DFT results

Formula  Space group  Method  Calculated direct band gap [eV]
CoFe2S4  Pban  DFT (r2SCAN)  0.42